Computed values

Hf6NO (P-3), +2% biaxial strain in the (0001) plane
functional: r²SCAN
lattice constant a: 5.675 Å
lattice constant c: 15.22 Å
density: 12.92 g/cm³
mean distance to the nearest neighbour: 2.246 Å
shortest distance from N to its first shell of neighbours: 2.231 Å
longest distance from N to its first shell of neighbours: 2.253 Å

Ca3Sc3Sn2TaO14 (P321), at 3 GPa
functional: HSE
lattice constant a: 8.305 Å
lattice constant c: 5.271 Å
density: 4.733 g/cm³
mean distance to the nearest neighbour: 2.009 Å
shortest distance from O to its first shell of neighbours: 1.920 Å
longest distance from O to its first shell of neighbours: 2.029 Å

Hf3Zr3PtSb2 (P-62m)
functional: r²SCAN
lattice constant a: 7.791 Å
lattice constant c: 3.696 Å
density: 10.66 g/cm³
mean distance to the nearest neighbour: 2.854 Å
shortest distance from Hf to its first shell of neighbours: 2.679 Å
longest distance from Hf to its first shell of neighbours: 2.679 Å

In<sub>4</sub>Ga<sub>2</sub>AlAs<sub>7</sub> (C2, #5), (001) plane strained biaxially by -1.6%
functional: HSE
lattice constant a: 13.04 Å
lattice constant b: 5.822 Å
lattice constant c: 9.474 Å
density: 5.366 g/cm³
mean distance to the nearest neighbour: 2.498 Å
shortest distance from In to its first shell of neighbours: 2.608 Å